| crystal | functional | remark | density [g/cm³] |
|---|---|---|---|
| zirconium barium oxide glass (Zr0.79Ba0.21O1.79) | r2SCAN+rVV10 | a learned potential made the glass | 5.39 |